SrMg2InSn in I4mm / PBEsol / minimum optical phonon frequency ω_min at the Γ point (imaginary modes negative): 69.55 cm-1